Computed values

| formula | case | theory | remark | result |
|---|---|---|---|---|
| atomic Cl adlayer on Al-terminated Al₃Ti(110) | surface cell area 1.4 nm² | rev-vdW-DF2 | not checked against measurements; the surface itself rearranges; at best metastable in rev-vdW-DF2; may be far too high, as forms that rebuild the surface were set aside | E_f per adsorbate at 8.6 nm⁻² (average, referenced to Cl₂(g)) -2.24 eV |
| adlayer of EtCp on Ni-terminated δ-Ni2Si(100) (axes b < a < c) | surface cell area 1.57 nm² | rev-vdW-DF2 | not checked against measurements | integral formation energy per adsorbate at 0.6 nm⁻², CH₄(g)/H₂(g) references 5.37 eV; integral formation energy per adsorbate at 1.3 nm⁻², CH₄(g)/H₂(g) references 5.41 eV; integral formation energy per adsorbate at 1.9 nm⁻², CH₄(g)/H₂(g) references 5.47 eV; integral formation energy per adsorbate at 2.5 nm⁻², CH₄(g)/H₂(g) references 5.68 eV; integral formation energy per adsorbate at 3.8 nm⁻², CH₄(g)/H₂(g) references 6.44 eV |